First-principles data

Within HSE06 on r2SCAN geometries, c-Ge (Fd-3m) containing 1.4×10²¹ Ga atoms per cm³ on lattice sites (3.12 at.%) (periodic array of neutral dopants, at the undoped r2SCAN lattice, no spin-orbit coupling, conduction band edge taken at L) (remark: this method missed its lab check) is found to have a band-filling shift of the absorption edge for as many holes in the rigid bands of the dopant-free host of 0.883 eV, an optical effective mass of the undoped host at the same hole concentration in the rigid-band approximation of 0.318 m_0 and a rigid-band unscreened plasma energy of the pristine host at equal hole density of 2.44 eV.
Fd-3m Ge_(1−x)Ga_x with x = 1.85% (8.1×10²⁰ substitutional Ga atoms per cm³) (periodic array of neutral dopants, at the undoped r2SCAN lattice, no spin-orbit coupling, conduction band edge taken at L) was studied in HSE06 on r2SCAN geometries (remark: this method missed its lab check), where its optical band gap widening equals 0.607 eV, its hole conductivity effective mass equals 0.292 m_0 and its ħω_p equals 1.96 eV.